r²SCAN+rVV10 run on PbAl2Te4 in P4/nbm finished: formation energy from the elements = -0.51 eV atom⁻¹
DFT-r2SCAN run on Na3Mg2RhO6 in C2/m finished: electric field gradient Vzz at Mg = 0.60 ×10²¹ V/m², Mg quadrupolar asymmetry parameter ηQ = 0.06, magnitude of e²qQ/h at the Mg site = 2.88 MHz, highest-frequency Mg NQR line = 0.862 MHz, electric field gradient Vzz at Rh = 12.3 ×10²¹ V/m², Rh quadrupolar asymmetry parameter ηQ = 0.01